Relaxed structures from a DFT study of these cases:
- a top Hf atom (originally bonded to 6 O) carrying 4 HCOO (the surface has 4 H on its O atoms) on bare monoclinic HfO2(-111)
- a top Hf atom (originally bonded to 6 O) carrying 3 HCOO (the surface has 3 H on its O atoms) on bare monoclinic HfO2(-111)
- a top Hf atom (originally bonded to 6 O) on bare monoclinic HfO2(-111)

They can include metastable forms and reference structures, such as a clean host or a free molecule. Learned potentials proposed many of the starting structures, and made any amorphous part.

A slab (C4H8Hf36O80), relaxed in r2SCAN+rVV10 with the first 36 atoms held:
128
Lattice="11.8704 0 0 -4.9449 11.0328 0 0 0 27.5" pbc="T T F"
O 7.925 3.174 6
O 2.319 6.852 6
O -3.286 10.529 6
O 10.59 0.415 6.448
O 4.985 4.093 6.448
O -0.62 7.771 6.448
O 4.385 0.5 6.553
O -1.22 4.177 6.553
O 5.045 7.855 6.553
O 8.164 0.628 6.949
Hf 9.442 2.306 6.904
O 2.559 4.306 6.949
Hf 3.837 5.984 6.904
O -3.046 7.983 6.949
Hf -1.768 9.662 6.904
O 1.771 1.988 7.136
O 8.036 5.665 7.136
O 2.431 9.343 7.136
Hf 3.791 2.556 7.16
Hf -1.815 6.234 7.16
Hf 4.451 9.911 7.16
Hf 6.25 0.095 7.445
Hf 0.579 0.316 7.425
Hf 0.645 3.773 7.445
Hf 6.844 3.994 7.425
Hf 6.91 7.45 7.445
Hf 1.239 7.671 7.425
O 5.826 2.099 7.943
O 0.221 5.776 7.943
O 6.486 9.454 7.943
O -0.571 2.208 8.154
O 5.695 5.886 8.154
O 0.089 9.564 8.154
O 8.513 3.061 8.492
O 2.908 6.738 8.492
O -2.697 10.416 8.492
O 3.742 2.901 9.125
O -1.876 6.562 9.127
O 4.384 10.256 9.145
O 6.654 0.166 9.515
O 1.032 3.851 9.509
O 7.294 7.539 9.499
O 0.228 0.281 9.742
O 6.496 3.94 9.739
O 0.897 7.63 9.725
Hf 5.497 2.023 10.057
Hf -0.123 5.708 10.061
Hf 6.117 9.399 10.06
O 4.22 0.425 10.176
O -1.388 4.107 10.244
Hf 5.985 5.933 10.247
O 4.858 7.782 10.186
Hf -0.296 2.271 10.337
Hf 0.38 9.612 10.261
Hf -2.675 10.883 10.442
Hf 8.535 3.496 10.481
Hf 2.921 7.184 10.474
O -1.569 9.054 10.534
O 9.644 1.672 10.556
O 4.057 5.354 10.574
Hf 2.8 3.772 10.74
Hf -2.807 7.461 10.736
Hf 8.41 0.078 10.816
O 1.773 1.839 11.038
O 8.037 5.511 11.026
O 2.419 9.175 11.076
O 7.246 1.908 11.305
O 1.623 5.591 11.284
O -3.982 9.296 11.269
O 4.477 2.818 11.632
O -1.078 6.647 11.616
O 5.166 10.211 11.688
O 6.046 6.484 12.251
O 0.395 10.056 12.304
O -0.252 2.645 12.392
O -2.358 10.947 12.548
O 8.85 3.606 12.606
O 3.171 7.23 12.588
O 2.457 3.672 12.84
O -3.175 7.391 12.829
O 3.023 11.002 12.931
Hf 1.475 1.716 13.139
Hf 7.698 5.391 13.137
Hf 2.133 9.057 13.212
O 6.416 3.838 13.304
Hf -3.622 9.368 13.319
Hf 7.62 2.018 13.415
Hf 1.926 5.622 13.415
O -0.055 5.086 13.551
O 0.287 0.133 13.662
Hf 4.47 3.249 13.676
Hf -1.159 6.912 13.682
O 0.899 7.458 13.706
Hf 4.976 7.185 13.758
Hf 5.159 10.595 13.821
Hf -0.617 10.882 13.799
O 5.711 1.449 13.888
O 9.661 1.551 13.892
O 6.415 8.752 13.912
Hf -1.399 3.551 14.021
O 3.983 5.362 14.1
O 9.41 5.42 14.189
O -1.752 9.077 14.232
O 3.232 1.623 14.267
O 3.887 8.922 14.261
O 0.662 2.773 14.868
O 6.556 6.18 14.851
O 0.95 9.907 14.873
O 8.319 3.143 15.209
O 1.816 4.606 15.443
H 7.081 6.761 15.412
H 0.687 9.184 15.455
C 1.271 3.528 15.72
O 4.879 3.486 15.829
O -0.793 6.653 15.832
O 5.339 10.638 15.897
H 4.939 4.439 15.979
O -1.058 4.419 16.082
H 5.706 3.075 16.25
C 8.078 3.113 16.48
C -0.897 5.591 16.503
O 10.631 1.689 16.681
C 10.487 0.486 16.823
H 1.297 3.164 16.752
O 7.016 2.75 16.984
H 8.914 3.437 17.108
H -0.825 5.705 17.597
H 10.521 0.041 17.837
